compound & symmetry & case & functional & remark & result & measured \\
\hline
BaSi2 & P6/mmm & r2SCAN structure & HSE06 + Boltzmann transport with a constant relaxation time & the same calculation in r2SCAN missed its lab check on Hall coefficients for a constant mean free path; the lattice has imaginary phonons at 295 K in one or more functionals; so anisotropic that a polycrystal's value can lie far from the mean & weak-field ordinary Hall coefficient at 295 K with the magnetic field along the a axis -1.02 ×10⁻¹⁰ m³/C; initial slope dρ_H/dB of the ordinary Hall resistivity at 295 K for B ∥ c (negative if electron-like) -1.10 ×10⁻¹⁰ m³/C; ordinary Hall coefficient R$_0$ in the weak-field limit at 295 K, averaged over directions (negative for electron-like carriers) -1.05 ×10⁻¹⁰ m³/C & - \\
wurtzite BeO & P6$_3$mc & $\mathrm{Mo_{Be}}$ & DD-RSH-CAM & - & ZPL (e⁻ capture at q = +2) 6.47 eV; relaxation energy for electron capture in charge state +2 1.51 eV; mean phonon energy E$_{ph}$ for capture of an electron by the +2 charge state 109 meV; lower bound on the HR factor for electron capture at charge +2 13.8; classical electron capture barrier for charge state +2 4.07 eV; free-to-bound emission peak (radiative electron capture, initial q = +2) 4.96 eV & - \\
La,F-codoped polar orthorhombic Hf$_{0.5}$Zr$_{0.5}$O$_2$ (Pca2₁) with La on 3.12% of cation sites and F on 1.56% of anion sites & - & stress-free, one Zr$_{16}$Hf$_{15}$LaO$_{63}$F SQS, monodomain, 1 = long axis, 3 = polarization direction with fluorite as the nonpolar reference & HSE & not checked against measurements & elastic constant C$_{44}$ 92 GPa; elastic constant C$_{55}$ 81 GPa; elastic constant C$_{66}$ 121 GPa & - \\
gas-phase dissociation SiCpH3⁺ → SiH3⁺ + Cp & - & - & ωB97M-V//ωB97X-D3(BJ) & not checked against measurements & dissociation energy (T = 0 K) 2.84 eV & - \\
SiFCH$_3$* → CH$_3$* + SiF* on Ni/Si-terminated NiSi(111) & - & - & harmonic transition-state theory on optB88-vdW//rev-vdW-DF2 & the same calculation in rev-vdW-DF2 missed its lab check on barriers & log10 k$_{fwd}$ (s⁻¹) at 200 °C 0.6; log10 k$_{fwd}$ (s⁻¹) at 300 °C 2.6; log10 k$_{fwd}$ (s⁻¹) at 400 °C 4.0; log₁₀(k_−1/s⁻¹), reverse step, per site with θ = 1 for each reacting adsorbate, T = 300 °C -2.6 & - \\
silicon (100) surface (2×1) whose dimers each carry one hydrogen atom and one OH group, with all the groups on the same side of the row & - & Hf atom (in Cl3Hf; bonded to 3 Cl, and to 2 O of the surface) of the adsorbed product of the step O-H* + HfCl4 → O-HfCl3* + HCl, surface coverage 0.85 nm⁻² & HSE06 ΔSCF on r2SCAN+rVV10 geometries & not checked against measurements; the product may have lower forms; less sure, as electrons probably drifted into a level that the hole pulls down; less sure for a transition metal in a compound & ΔBE(Hf 4f7/2) vs. gas-phase HfCl$_4$ (reference Hf bonded to 4 Cl) -2.65 eV & - \\
low-cristobalite SiO$_2$ (101) facet terminated by single silanols at 4.9/nm² & - & C atom (in C4H10AlO4; bonded to 3 H and C; one of 2 alike) of the adsorbed product of the step O-AlMe(OiPr)* + O3 → O-Al(OiPr)(OOOMe)* (earlier: AlMe2(OiPr) monomer binds at O-H and loses Me as CH4), surface coverage 0.61 nm⁻² & PBEsol ΔSCF on r2SCAN+rVV10 geometries & not checked against measurements; the product may have lower forms & ΔE$_B$(C 1s) vs. C bonded to 3 H and C in AlMe2(OiPr)(g) -0.30 eV & - \\
bare Ru(0001) & - & reaction HfCp(NMe2)3 → C11H22HfN3* + H* (by C-H scission; HfCp(NMe2)3 = (cyclopentadienyl)tris(dimethylamido)hafnium) at a full inhibitor layer of pivalic acid (bound by tBuCOOH → C5H9O2* + ½ H2; 3.8 per nm²), 1.57 nm² cell & optB88-vdW//r2SCAN+rVV10 & not checked against measurements; a product has no bond to the surface, and might desorb & ΔE, separated reactants → adsorbed products 0.03 eV & - \\
amorphous Al$_2$O$_3$ film surface with an areal OH density of 7.2/nm² & - & reaction O-H* + Mo(NtBu)2(NMe2)2 → O-Mo(NtBu)2(NMe2)* + HNMe2 (Mo(NtBu)2(NMe2)2 = bis(tert-butylimido)bis(dimethylamido)molybdenum) at a full inhibitor layer of aniline (bound by aniline + OH* → C6H6N* + H2O; 4.5 per nm²), in-plane cell area 1.11 nm², pressure of the gas 10 Pa & transition-state theory on ωB97M-V//r2SCAN+rVV10 & not checked against measurements; a surface atom is drawn up, over an unknown barrier; crowded by its periodic images; from a constrained structure, not a true saddle; one patch of a glass that a learned potential made; the final products' energy is unknown; the slab has a lower form; with estimated vibrations & log10 of the site-normalized net reaction rate in s⁻¹ at 150 °C, with competing channels neglected -114.3; log10 of the site-normalized net reaction rate in s⁻¹ at 250 °C, with competing channels neglected -93.5; log10 of the site-normalized net reaction rate in s⁻¹ at 350 °C, with competing channels neglected -79.4 & - \\
monoclinic HfO$_2$ & - & $\mathrm{Cu_{i}}$, charge 0, spin 1/2, about C1 symmetry, nucleus: Hf with 7 O at 2.08 to 2.30 Å and 1 Cu at 2.57 Å, 2.57 Å from the atom with the most spin & r2SCAN on HSE06 geometries & hardly checked against measurements for such a metal; this charge is never the stable one; the orbital term is left out, and may be large; the isotropic part lacks core polarization & isotropic hyperfine coupling constant of ¹⁷⁷Hf 25.0 MHz; axial part (A∥ − A$_{iso}$)/2 of the ¹⁷⁷Hf hyperfine tensor 7.43 MHz & - \\
rutile TiO$_2$ & - & $\mathrm{Al_{Ti}}$, charge state -1 & r²SCAN & - & average Bader charge of 6 O atoms 1.9 Å from the defect center -1.27 e; average Bader charge of 2 Ti atoms 2.9 Å from the defect center 2.34 e; average Bader charge of 4 O atoms 3.5 Å from the defect center -1.17 e; average Bader charge of 3 Ti atoms 3.5 Å from the defect center 2.33 e; average Bader charge of 2 O atoms 5.4 Å from the defect center -1.17 e & - \\
TiF3 & Pm-3m & - & r2SCAN+rVV10//rev-vdW-DF2 & not checked against measurements; open d shells are described poorly without a U & harmonic-phonon reaction enthalpy for formation from solid Ti and F$_2$ gas (298 K, 1 bar) -3.657 eV/atom & - \\
the reaction AlH3(N(CH3)3)* → AlH3* + N(CH3)3* on Al/Ni-terminated NiAl(110) precovered with 12.8 Al per nm² & - & 0.94 nm² cell & rev-vdW-DF2 & this method missed its lab check on clean surfaces' barriers; only an estimate, as no saddle converged; the clean surface's value is doubtful & change in transition-state energy from the clean surface, with both energies relative to the gas 0.66 eV & - \\
clean Ge(100)-p(2×2) with buckled dimers & - & C atom (in C2H6N; bonded to 3 H and N; one of 2 alike) of the adsorbed product of the step SiMe3(NMe2) → SiMe3* + NMe2*, surface coverage 0.78 nm⁻² & HSE06 ΔSCF on r2SCAN+rVV10 geometries & its lab check passed, but had no case like this; the product may have lower forms & C 1s binding energy (referenced to the vacuum level of the adsorbate-free surface, calibrated to one measured line) 289.79 eV & - \\
amorphous InGaZnO$_4$ with a low mass density of 5.24 g cm⁻³ & - & O atom (bonded to 2 In and 1 Ga; 3.13 Å from the defect) at an O vacancy (charge 0; the missing O was bonded to 1 In, 1 Ga and 1 Zn; nearest metals Ga at 1.4 Å, Zn at 1.8 Å, In at 2.2 Å, Zn at 3.0 Å and In at 3.5 Å) & HSE06 on r2SCAN geometries & such values missed their lab check; a learned potential made the glass & NQCC C_Q for ¹⁷O 5.91 MHz & - \\
ScAgGe & P-62m & r2SCAN structure & PBEsol + Boltzmann transport with a constant mean free path & not checked against measurements & relative resistivity change in a transverse magnetic field (orbital effect, averaged over three axes, B times mean free path of 100 T nm) 3.1 %; relative resistivity change in a transverse magnetic field (orbital effect, averaged over three axes, B times mean free path of 1000 T nm) 94 %; longitudinal orbital MR ratio [ρ(B) − ρ(0)]/ρ(0) at Bℓ = 100 T nm, three-axis mean 1.1 %; longitudinal orbital MR ratio [ρ(B) − ρ(0)]/ρ(0) at Bℓ = 1000 T nm, three-axis mean 18 % & - \\
HfO$_2$ in the tetragonal P42/nmc structure with Ba replacing 6.25% of the cations, charge-balanced by vacancies on 3.12% of the O sites & - & fully relaxed, single Hf$_{30}$Ba$_2$O$_{62}$ SQS & r2SCAN+rVV10 & this method missed its lab check; the tetragonal cell is distorted, and is tetragonal only on average & E − E_Pca2_1 3.4 meV per formula unit & - \\
the gas-phase dissociative electron attachment e⁻ + Ga(iPr)2 → Ga(iPr) + iPr⁻ & - & - & CCSD(T)//ωB97X-D3(BJ) & not checked against measurements & thermochemical reaction threshold ΔE(0 K) 1.34 eV & - \\
SiN(C(CH3)(NCH3))(CH3) adsorbed on Ru/Si-terminated CsCl-type RuSi(110) & - & - & r2SCAN+rVV10//rev-vdW-DF2 & the same calculation in rev-vdW-DF2 missed its lab check & reaction energy of formation from gaseous CH$_4$, NH$_3$, SiH$_4$ and H$_2$ 3.58 eV & - \\
amorphous In-Ga-Zn-O (In:Ga:Zn = 1:1:2) & - & O atom (bonded to 2 Ga and 1 Zn at 1.79 to 1.94 Å), quenched, defect-free, sample ID 6 & r2SCAN with semicore states & such values missed their lab check; a learned potential made the glass & NQCC C_Q for ¹⁷O 5.40 MHz & - \\
clean W(110) vs. a-Si$_3$N$_4$ bearing 4.3 NH$_2$/nm² and 4.3 NH/nm² & - & initial uptake of tetrakis(tert-butoxo)hafnium after the inhibitor acetic acid (100 Pa; a full layer wherever it stays), P$_{prec}$ = 10 Pa & transition-state theory on optB88-vdW//r2SCAN+rVV10 (no better than guessing on published processes) & r2SCAN+rVV10 missed its lab check on sticking probabilities; first steps on ideal surfaces, not a film's selectivity; one patch of a glass that a learned potential made; the slab has a lower form; this approach missed its lab check on selectivity; uptake on Si3N4 is rough; uptake on W(110) is rough & log10 of the uptake rate ratio of W(110) to Si$_3$N$_4$ at 150 °C -38.0; log10 of the uptake rate ratio of W(110) to Si$_3$N$_4$ at 250 °C -30.8; log10 of the uptake rate ratio of W(110) to Si$_3$N$_4$ at 350 °C -25.9 & - \\
SiH(GeH$_3$)(SiH$_3$)–GeH$_3$ + H2O (aqueous Si–Ge cleavage, SiGe cluster model) & - & 3 additional explicit water molecules, pure water, associative mechanism & ωB97M-V/C-PCM//B3LYP-D4 & this method missed its lab check; in ωB97M-V/SMD it lies below a neighboring minimum, so is no barrier from that side & ΔG(separated reactants → TS1) for Si-O formation with 2 H transfers at 25 °C 121.3 kJ mol⁻¹ & - \\
one Cl$_2$ molecule on unsupported monolayer h-BN containing a four-vacancy cluster (one N site and its three first neighbors) with substitutional O at its 6 edge sites & - & in its well within the opening & r2SCAN+rVV10 & - & aperture expansion (mean in-plane nearest-neighbor displacement away from the guest) 0.06 angstrom; greatest distance by which a membrane atom is displaced 0.50 angstrom; total spin magnetic moment 0.00 μ_B & - \\
Heusler MgNi2In & Fm-3m & - & RPBE & - & a-axis length 6.2607 angstrom & a = 6.167 Å (Cu2MnAl type) \\